Computed values

amorphous Ga-Zn mixed oxide with a molar Ga-to-Zn ratio of 1:2, O atom (neighbours Ga at 1.86 Å (which has 4 O), Zn at 1.93 Å (4 O), Zn at 1.95 Å (4 O)), pristine, quenched model 4, 1 eV broadening, energies calibrated against the measured ZnO peak by r2SCAN with a full core hole (remark: not checked against measurements; a learned potential made the glass) -> O K-edge absorption cross section at the 1st of 3 peaks 1.10 Mb, σ_abs at O K-edge peak 2 of 3 0.84 Mb, peak absorption cross section σ_peak at the oxygen K edge (3rd peak out of 3) 0.39 Mb
initially bare CoSi2(111), ending in a Si-Co-Si trilayer, after adsorbing 8.2 I per nm², 1.10 nm² cell by r2SCAN+rVV10 -> mean Bader net atomic charge of added iodine atoms bonded to 1 cobalt and 1 silicon -0.35 e, mean I–Co distance for added I bonded to 1 Co and 1 Si 2.666 Å, mean I-Si bond length for added I bonded to 1 Co and 1 Si 2.574 Å